Calculated properties

crystal  space group  system  theory  substitution energy [eV]
rhombohedral BiTlF₆  R-3, No. 148  Sb replacing Bi, substituted fraction x = 1/4  DFT-r2SCAN  0.57
tetragonal MgLa₄Zn  P4/mmm, No. 123  Ca replacing Mg, substituted fraction x = 1/4  DFT-PBEsol  0.55
AlB2-type molybdenum diboride  -  Gd replacing Mo, substituted fraction x = 1/8  DFT-PBEsol  -1.07
rhombohedral KNa₂Cu₃P₂  R-3m, No. 166  Pd replacing Cu, substituted fraction x = 1/12  DFT-PBEsol  -0.17